crystal, symmetry, theory, remark, electron effective mass [m_e]
Ba2AgCuSb2, P-6m2, TASK, -, 0.38
MgCd3SeTeS2, No. 38, DFT (PBEsol), -, 0.10
Mg2ZnCd2S5, No. 44, DFT-LDA, -, 0.18
MgHgZnTe3, No. 8, DFT (PBEsol), -, 0.07
Li2HgSiS2Se2, No. 5, DFT (r2SCAN), -, 0.22
NaGaSSe, No. 24, HISS, -, 0.26
MgCaZn3O5, Imm2, HISS, -, 0.35
Li2CdSiSe2Te2, No. 5, DFT (r2SCAN), -, 0.20
Pb2Zn3CdO6, No. 5, DFT (PBEsol), -, 0.96
BaNbBiO6, No. 149, DFT (r2SCAN), -, 0.54
MnHfBr6, No. 148, hybrid DFT (HSE06), -, 0.88
K2ZrH6, P-62m, WC, -, 1.51
Cs2NiF5, No. 123, HISS, doubtful, 7.71
beryllium selenate, No. 82, DFT-LDA, -, 0.72
LaCuSeTe, No. 166, DFT (r2SCAN), -, 0.27
CdSnSTe, Cm, DFT (PBEsol), -, 0.41
Sr3VBiO8, No. 160, HISS, -, 0.47
InBi5S2Se2Te5, No. 8, rVV10, -, 0.16
Lu3ScN2O3, No. 8, r2SCAN+D3(BJ)-ATM, -, 0.81
Cu2AlBSe4, No. 82, vdW-DF3-opt1, -, 0.13
In2Ga2Al3Sb7, No. 160, DFT (r2SCAN), doubtful: the gap is so narrow that the bands may be inverted, 0.04
Na2RuZnC6N6, No. 225, DFT-LDA, -, 0.76
RbGaPH, No. 186, DFT (PBEsol), -, 0.14
magnesite (MgCO3), R-3c, GLLB-SC, -, 1.86
Be2Zn2TeSe3, No. 6, DFT (PBEsol), -, 0.18
Ga2AlB2N5, No. 44, r2SCAN+rVV10, -, 0.44
silver aluminum ditelluride, No. 166, DFT (r2SCAN), -, 0.31
PbCd3TeSSe2, No. 8, MS2, -, 0.32
CsK2I3, No. 164, DFT (r2SCAN), -, 0.35
Ga3AlNP3, No. 25, DFT (PBEsol), -, 0.15
cadmium aluminum oxide, No. 111, MS2, -, 0.35
NaMgHgSb, No. 216, DFT (PBEsol), doubtful: the gap is so narrow that the bands may be inverted, 0.15